| crystal | space group | case | functional | remark | calculated band gap [eV] | experimental value |
|---|---|---|---|---|---|---|
| omega-phase Ti | - | - | DFT-LDA | - | 0.0 | Ti (hexagonal): band gap = 0 eV (a metal, no gap) |
| NiAgGa₄ | No. 123 | -3% uniaxial strain along [001] | hybrid DFT (HSE06) | - | 0.0 | - |
| ScZrP₂ | No. 166 | - | DFT (r2SCAN) | - | 0.0 | - |
| TaMoTe₄ | No. 38 | - | PBEsol+DMFT | - | 0.0 | - |
| SrLuCuS₂Se | No. 63 | - | SCAN0 | - | 3.0 | - |
| Mg₃HgZn₄Se₈ | No. 156 | -2% biaxial strain in the (0001) plane | DFT (r2SCAN) | - | 1.0 | - |
| high quartz (SiO₂) | - | +1.2% uniaxial strain along [0001] | evGW@r²SCAN | - | 9.7 | unstrained SiO2 (amorphous, fused silica): band gap = 9.0 eV (298 K) |
| PtMo₂Se₂Te₄ | No. 187 | +2% biaxial strain in the (0001) plane | hybrid DFT (HSE06) | - | 0.0 | - |
| Ti₃VS₆Se₂ | No. 156 | on the lattice of W3VS6Se2 | DFT (r2SCAN) | - | 0.0 | - |
| SiGe | No. 187 | -0.75% biaxial strain in the (10-10) plane | hybrid DFT (HSE06) | - | 1.0 | Si0.5Ge0.5 (alloy, amorphous): optical gap = 1.43 eV (film, hydrogenated a-Si,Ge:H, about 50 at.% Ge, magnetron sputtered, Tauc plot) |
| Cr4SnS8 | F-43m | spins tetrahedral | HSEsol | - | 0.6 | - |
| Mo₂SSe₃ | No. 156 | -1.5% biaxial strain in the (0001) plane | r²SCAN+D3(BJ) | - | 1.0 | - |
| Al₂SSe₂ | No. 109 | at 2 GPa | hybrid DFT (HSE06) | - | 3.4 | - |
| BiOCl | - | isolated sheet | SCAN | - | 3.1 | - |
| Li₂ZnGeO₄ | No. 121 | - | mBJ | - | 5.1 | - |
| Nb₆FeBi₂ | No. 189 | -4.5% biaxial strain in the (11-20) plane, other dimensions held | HSEsol+SOC | - | 0.0 | - |
| MgSc₂SnN₄ | No. 25 | - | hybrid DFT (HSE06) | - | 1.8 | - |
| Zr2Si | I4/mcm | +1.2% uniaxial strain along [110] | vdW-DF-C09 | - | 0.0 | unstrained Zr2Si (tetragonal, I4/mcm): band gap = 0 eV (metallic, no gap) |
| gamma-Cu₉In₄ | - | at 7.5 GPa | hybrid DFT (HSE06) | - | 0.0 | - |
| UFe₂Si₂ | No. 139 | +1.5% biaxial strain in the (001) plane | DFT (PBEsol) | - | 0.0 | unstrained UFe2Si2 (ThCr2Si2 type, I4/mmm): band gap = 0 eV (a metal, no gap) |
| Hf₂VSe₃Te₃ | No. 156 | - | PBEsol+DMFT | - | 0.0 | - |
| Ca₂Ni₄AgP₃ | No. 115 | - | r²SCAN+rVV10 | - | 0.0 | - |
| Bi2SbGaS6 | R3m | - | HSE06+D3(BJ) | - | 1.1 | - |
| BaNa₂GeSSe₃ | No. 8 | - | DFT (PBEsol) | - | 1.5 | - |
| Mn3WO6 | R-3 | - | LDA+SOC | not the ground state | 0.2 | - |
| SbI₃ | No. 162 | - | hybrid DFT (HSE06) | - | 2.3 | SbI3 (R-3): band gap = 2.2 eV |
| LaY₃Co₂In₂ | No. 8 | -1% biaxial strain in the (001) plane | WC | - | 0.0 | - |
| Y₃O | No. 167 | - | DFT (r2SCAN) | - | 0.0 | - |
| In₄Ga₂Sb₃As₃ | No. 115 | - | hybrid DFT (HSE06) | - | 0.2 | - |
| Si₂GeC₃ | No. 8 | Cm order with 33% unlike pairs | GFN1-xTB (tight binding) | - | 2.5 | - |
| C₁₀H₂I₂O₂S₂ | No. 15 | - | HSE06+D3 | - | 1.7 | - |
| Ga6AlPSb6 | Imm2 | - | DFT (PBEsol) | - | 0.2 | - |